When Al₇PAs₆ (space group R3, rhombohedral) is calculated with r2SCAN+D3(BJ), the average electron effective mass is 0.31 m_0.

When Al₂Se₃ (aluminum selenide) (space group Cc, monoclinic) is calculated with PBEsol, the average electron effective mass is 0.19 m_0.

When CuAu-ordered Ga₂AsP (space group P4̄m2, tetragonal) (-1.5% biaxial strain in the (001) plane) is calculated with PBEsol, the average electron effective mass is 0.32 m_0.

We ran PBE on GaAlO₃ (space group R3̄, rhombohedral) (+1.2% uniaxial strain along [0001]) and found that its average electron effective mass is 0.31 m_0.

We ran r2SCAN+rVV10 on ScAlO₃ (scandium aluminate) (space group Cm, monoclinic) and found that its average electron effective mass is 2.15 m_0.

We ran r2SCAN+rVV10 on LiSbO₂ (space group P3m1, trigonal) (at 1 GPa) (remark: doubtful: it relaxed to a cell whose proportions differ from the given one's by over 8%) and found that its average electron effective mass is 0.89 m_0.

We ran r2SCAN on K2HF (space group P4/mmm) (+3% biaxial strain in the (110) plane) and found that its average electron effective mass is 0.75 m_0.

When MgZnSe₂ (space group Cm, monoclinic) (+1.6% biaxial strain in the (100) plane) is calculated with PBEsol, the average electron effective mass is 0.14 m_0.